Simulation summary

[HSE] chlorine-decorated oxygen vacancy close to the a-Al2O3/bixbyite-In2O3(001) interface, 4.7 Å away from interface 1, within the bixbyite In2O3 (remark: one site in one model; shallow levels aren't counted): thermodynamically stable charge state for all Fermi levels in the gap of bixbyite In2O3 = 1 e